DFT results

Within DFT (PBE), trigonal CdHgZnSe3 (space group P3m1) is found to have an average volume per atom of 28.3 Å³ per atom.
hexagonal Sn3P4 (space group P6_3/m) was studied in PET-OMat-S (machine-learned potential) (remark: without LO-TO splitting), where its ω_max(Γ) equals 355 cm^-1.
BaSrZr2O6 (space group Amm2) (+3% biaxial strain in the (001) plane) was studied in DFT (PBE) (remark: doubtful), where its directionally averaged hole effective mass (harmonic mean) equals 1.262 m₀.
Within rSCAN, ScInGa2O6 (space group R3) (on the lattice of ScAl2InO6) is found to have an electron effective mass m* of 0.35 m₀.